| Crystal | Symmetry | Case | Theory | Remark | net spin magnetic moment per cell [μ_B] | Largest single-site spin moment (m$_{max}$) [μ_B] |
|---|---|---|---|---|---|---|
| LiInO2 | P4/nmm | Mn substituting for Li, under +1.5% of biaxial strain in the (001) plane (on the ordered crystal's own axes), 25% Mn | DFT-PBEsol | doubtful: the moment doesn't fit the electron count, so bands are partly filled on this k-mesh | 4.927 | 4.632 |